DFT results

compound	space group	system	functional	remark	isotropic hyperfine constant a(²⁹Si) [MHz]	A_dip(²⁹Si) (A∥ = A_iso + 2A_dip) [MHz]
4H-SiC	P63mc	Mo on Si's site, 4H polytype, charge -1, spin 3/2, on the quasi-cubic site of Si, about Cs symmetry, nucleus: Si with 4 C at 1.85 to 1.91 Å, 3.06 Å from the atom with the most spin, mean of 3 alike	r²SCAN on HSE06 geometries	the isotropic part lacks core polarization	-18.5	-0.91